DFT results

Task: estimate the r²SCAN+rVV10 result for one Mo adatom on Si(111):H (one H on each surface Si) (including any reaction with the surface) (remark: this method missed its lab check; it reacts with the surface, and a lower structure may well be missing).
Answer: energy required to remove the adatom from the surface to vacuum as a free atom 2.42 eV

Q: What does r²SCAN+rVV10 give for a single Mo adatom on TiN(111), with a full layer of O in the places of the next N, and H on one O in three (unreacted with the surface) (remark: this method missed its lab check; rests on an intact structure that is metastable against reacting with the surface; an idealized termination)?
A: The energy required to remove the adatom from the surface to vacuum as a free atom is 1.26 eV.

Q: What does r²SCAN+rVV10 give for an isolated Al adatom on Ti(0001) (unreacted with the surface) (remark: this method missed its lab check; the slab's magnetism may be an artefact)?
A: The energy required to remove the adatom from the surface to vacuum as a free atom is 3.66 eV.

Q: What does PBEsol give for a single Co adatom on monolayer 1T-HfS2 (unreacted with the surface) (remark: the same calculation in r2SCAN+rVV10 missed its lab check)?
A: The energy required to remove the adatom from the surface to vacuum as a free atom is 4.85 eV.

Task: estimate the PBEsol result for a single Ru adatom on β-Si3N4(10-10) with 4.5 NH2 and 4.5 NH per nm² (unreacted with the surface) (remark: the same calculation in r2SCAN+rVV10 missed its lab check; may include a change of the surface itself; rests on an intact structure that is metastable against reacting with the surface).
Answer: energy required to remove the adatom from the surface to vacuum as a free atom 2.86 eV

Q: What does HSE06+D3(BJ)//r²SCAN+rVV10 give for a single gold adatom on a bare GaN(10-10) surface (unreacted with the surface) (remark: the same calculation in r2SCAN+rVV10 missed its lab check)?
A: The energy required to remove the adatom from the surface to vacuum as a free atom is 2.00 eV.

Q: What does PBEsol give for a single Au adatom on bare β-Mo2N(001) (unreacted with the surface) (remark: the same calculation in r2SCAN+rVV10 missed its lab check)?
A: The energy required to remove the adatom from the surface to vacuum as a free atom is 3.97 eV.

Task: estimate the RPBE result for a single copper adatom on a bare NiAl(110) surface (unreacted with the surface) (remark: the same calculation in r2SCAN+rVV10 missed its lab check).
Answer: energy required to remove the adatom from the surface to vacuum as a free atom 2.59 eV

Task: estimate the r²SCAN+rVV10 result for a single Mo adatom on hydroxylated monoclinic HfO2(-111), with 2.3 terminal OH and 2.3 bridging OH per nm² (unreacted with the surface) (remark: this method missed its lab check).
Answer: energy required to remove the adatom from the surface to vacuum as a free atom 1.32 eV

Q: What does rev-vdW-DF2 give for a single Ru adatom on α-cristobalite SiO2(101) with 4.9 Si-CH3 per nm² (unreacted with the surface) (remark: the same calculation in r2SCAN+rVV10 missed its lab check; rests on an intact structure that is metastable against reacting with the surface)?
A: The energy required to remove the adatom from the surface to vacuum as a free atom is 0.91 eV.

Task: estimate the r²SCAN+rVV10 result for a lone copper adatom on Cu(111) (unreacted with the surface) (remark: this method missed its lab check).
Answer: energy required to remove the adatom from the surface to vacuum as a free atom 3.19 eV

Task: estimate the r²SCAN+rVV10 result for one Ta adatom on a bare (001)-oriented surface of the tetragonal W2N polymorph with the β-Mo2N crystal structure (unreacted with the surface) (remark: this method missed its lab check; rests on an intact structure that is metastable against reacting with the surface; the slab's magnetism may be an artefact; the surface is metastable, as it has a lower form).
Answer: energy required to remove the adatom from the surface to vacuum as a free atom 6.72 eV

Q: What does HSE06+D3(BJ)//r²SCAN+rVV10 give for a single tungsten adatom on a bare MgO(100) surface (unreacted with the surface) (remark: the same calculation in r2SCAN+rVV10 missed its lab check)?
A: The energy required to remove the adatom from the surface to vacuum as a free atom is 1.70 eV.

Q: What does rev-vdW-DF2 give for a single bismuth adatom on a bare AlN(10-10) surface (unreacted with the surface) (remark: the same calculation in r2SCAN+rVV10 missed its lab check)?
A: The energy required to remove the adatom from the surface to vacuum as a free atom is 2.19 eV.

Q: What does PBEsol give for a single Ir adatom on graphene (unreacted with the surface) (remark: the same calculation in r2SCAN+rVV10 missed its lab check)?
A: The energy required to remove the adatom from the surface to vacuum as a free atom is 1.82 eV.

Task: estimate the r²SCAN+rVV10 result for an isolated Fe adatom on Ru(0001) (unreacted with the surface) (remark: this method missed its lab check).
Answer: energy required to remove the adatom from the surface to vacuum as a free atom 4.37 eV

Q: What does PBEsol give for a single Ta adatom on Al(111) (unreacted with the surface) (remark: the same calculation in r2SCAN+rVV10 missed its lab check)?
A: The energy required to remove the adatom from the surface to vacuum as a free atom is 5.09 eV.

Q: What does r²SCAN+rVV10 give for one Rh atom adsorbed on the bare (0001) surface of α-Al2O3 (unreacted with the surface) (remark: this method missed its lab check)?
A: The energy required to remove the adatom from the surface to vacuum as a free atom is 2.11 eV.

Task: estimate the r²SCAN+rVV10 result for a single Mn adatom on monolayer h-BN (unreacted with the surface) (remark: this method missed its lab check).
Answer: energy required to remove the adatom from the surface to vacuum as a free atom 0.17 eV

Q: What does r²SCAN+rVV10 give for a lone Ag atom on otherwise adsorbate-free θ-TaN(0001) with Ta as the outermost layer (unreacted with the surface) (remark: this method missed its lab check; the program warned about an electronic state; the slab's magnetism may be an artefact)?
A: The energy required to remove the adatom from the surface to vacuum as a free atom is 3.48 eV.

Q: What does r²SCAN+rVV10 give for a single iridium adatom on a bare IrO2(110) surface (unreacted with the surface) (remark: this method missed its lab check; may include a change of the surface itself; the thin slab distorts)?
A: The energy required to remove the adatom from the surface to vacuum as a free atom is 4.40 eV.

Task: estimate the r²SCAN+rVV10 result for an isolated In adatom on Mo(110) (unreacted with the surface) (remark: this method missed its lab check).
Answer: energy required to remove the adatom from the surface to vacuum as a free atom 3.34 eV

Task: estimate the PBEsol result for an adsorbed Ru monomer on ML 1T-SnS2 (unreacted with the surface) (remark: the same calculation in r2SCAN+rVV10 missed its lab check).
Answer: energy required to remove the adatom from the surface to vacuum as a free atom 6.16 eV

Q: What does rev-vdW-DF2 give for a single Mo adatom on 4H-SiC(0001), with one H on each top Si atom (including any reaction with the surface) (remark: the same calculation in r2SCAN+rVV10 missed its lab check; it reacts with the surface, and a lower structure may well be missing)?
A: The energy required to remove the adatom from the surface to vacuum as a free atom is 2.08 eV.